Si, defect pair of substitutional N and substitutional Sn, charge 0, spin 1/2, about C3v symmetry, nucleus: Si with 3 Si at 2.33 to 2.34 Å and 1 Sn at 2.54 Å, 2.54 Å from the atom with the most spin, mean of 3 alike / r²SCAN on HSE06 geometries (remark: the isotropic part lacks core polarization) / isotropic ²⁹Si hyperfine coupling a -3.80 MHz / axial ²⁹Si hyperfine coupling b (A∥ = a + 2b) -2.94 MHz